Simulation summary

formula & space group & case & theory & remark & result & expt. \\
\hline
Fe$_2$Na$_2$OSe$_2$(100) surface & I4/mmm & 8.0 Å film & HSE & - & ionization energy 3.92 eV & - \\
V3Pd2 & I4/mmm & neutral C interstitial, 25-atom cell, from the pure elements & r2SCAN+D3(BJ)-ATM & - & defect formation energy -0.31 eV & - \\
Ga$_4$In$_4$Se$_5$Te$_3$ & Pm & Sb$_{Te}$ (site 3 of 3), 1 in 6 & HSE06+D3(BJ) & - & calculated gap between filled and empty levels 0.000 eV & - \\
Ni$_2$PdPt & R3m & - & EAM (force field) & without LO-TO splitting & top optical phonon 260 cm-1 & - \\
MnHfAs2O8 & I-4m2 & neutral As vacancy (site 2 of 2), 36-atom cell & r2SCAN+rVV10 & not the ground state; doubtful & net spin moment of the cell 10 μB; largest spin moment on one atom 4.106 μB & - \\
SnCr$_2$Ag$_2$S$_6$ & C2/m & - & GGA-PBEsol & - & calculated band gap 0.36 eV & - \\
In6Se5S & P3m1 & Cl substituting for S, 1 in 4 & vdW-DF-cx & doubtful: the moment doesn't fit the electron count, so bands are partly filled on this k-mesh & net spin moment of the cell 0.501 μB; largest spin moment on one atom 0.085 μB & - \\
Hg$_4$CdSeTe$_4$(010) surface & Imm2 & 6.8 Å film & HISS & - & electron affinity 4.15 eV & - \\
Sn$_3$GeSi$_2$N$_8$ & R3m & As$_{N}$ (next to 2 Si and 2 Sn), 1 in 16 & HSE & - & calculated widest gap near the Fermi level 0.543 eV; calculated gap between filled and empty levels 0.543 eV & - \\
TiNb$_2$Se$_6$ & - & As$_{Se}$ (next to 1 Nb and 2 Ti) in a sheet, 1 in 18 & GGA-PBEsol & doubtful & substitution energy 1.36 eV & - \\
Mn2VCo6Ge3 & Immm & - & r²SCAN & - & density 8.704 g/cm³; mean distance to the nearest neighbour 2.451 Å; lattice constant a 4.048 Å; lattice constant b 5.694 Å; lattice constant c 12.12 Å; mean distance from Mn to its 8 nearest neighbours 2.490 Å & - \\
Nb-Mo-Ag-Al compound Nb$_3$Mo$_3$AgAl & R3, No. 146 & rhenium substitutional on molybdenum, doped with 16.7% rhenium & HSEsol & - & density of states within about 0.4 eV of the Fermi level 0.678 states/eV per atom & - \\
CdLiCsTe$_2$ & I-4m2 & - & PET-OMat-S (machine-learned potential) & - & shear modulus (Hill average) 9.27 GPa; Young's modulus (Hill average) 23.44 GPa; elastic constant C11 37.71 GPa; elastic constant C12 6.58 GPa; elastic constant C13 9.85 GPa; elastic constant C33 23.46 GPa & - \\
La$_4$Se$_3$SO$_4$ & Cm & - & GGA-PBEsol & - & energy of mixing from LaSO and LaSeO in the Cmce structure 3.930 meV/atom & - \\
InLa$_3$O & R-3m & Tl$_{In}$, 1 in 7 & GGA-PBEsol & - & density of states within about 0.4 eV of the Fermi level 0.710 states/eV per atom & - \\
InZrHfMg & Pmmm & - & GGA-PBEsol & - & density of states within about 0.4 eV of the Fermi level 0.811 states/eV per atom; energy of mixing from MgZr2In and MgHf2In in the P4/mmm structure -2.996 meV/atom & - \\
chalcopyrite MgSiAs$_2$ & - & Y$_{Mg}$, 1 in 16 & optB88-vdW & doubtful: it includes the strain energy of another functional's geometry & substitution energy 0.58 eV & - \\
GaInNi$_{12}$Mn$_2$ & I4/mmm & - & optPBE-vdW & doubtful: it includes the strain energy of another functional's geometry & energy of mixing from MnNi6Ga and MnNi6In in the P4/mmm structure 7.386 meV/atom & - \\
CrRu2Sn & R-3m & Fe substituting for Cr, 1 in 8 & revTPSS & - & spin polarisation near the Fermi level 13.24 %; net spin moment of the cell 2.38 μB; largest spin moment on one atom 3.176 μB & - \\
Cs3MnO3 & P1 & Ba substituting for Cs (5-fold site), 1 in 12 & HSE & - & substitution energy -0.73 eV & - \\
PbSnS2 & R3m & Ge substituting for Sn, 1 in 7 & M05-2X & - & calculated widest gap near the Fermi level 2.830 eV; calculated gap between filled and empty levels 2.830 eV & undoped PbSnS2 (Pnma): optical gap 1.05 eV \\
CoIrSrSi$_2$ & I-4m2 & - & GGA-PBEsol & - & volume 16.7 Å³/atom & - \\
Mg2FeCo3 & R-3m & Ga substituting for Co, 1 in 12 & r²SCAN & doubtful: it includes the strain energy of another functional's geometry & substitution energy -0.57 eV & - \\
Sn$_2$Hf$_3$Se$_5$Te$_5$ & P1 & - & TM & - & density of states within about 0.4 eV of the Fermi level 0.206 states/eV per atom & - \\